Simulation summary

ScSbTe$_{3}$ [P2/m, #10], 2D sheet, 2 layers by LDA → calculated smallest valence-to-conduction band gap at the same k-point 0.689 eV
Zr$_{2}$Se$_{3}$S$_{3}$ [Pm, #6], 2D sheet, 2 layers by PBE0@PBE → calculated smallest valence-to-conduction band gap at the same k-point 1.932 eV
Ga2AlAs3 [Imm2] by LDA (remark: doubtful: the result may owe much to the strain of another method's geometry) → calculated smallest valence-to-conduction band gap at the same k-point 0.781 eV
beryllium oxide (BeO) [P4$_{2}$/mnm, #136], (100) surface, 11.5 Å film by GGA-PBEsol → calculated smallest valence-to-conduction band gap at the same k-point 5.881 eV [observed: bulk BeO (P63mc): band gap 10.5 eV]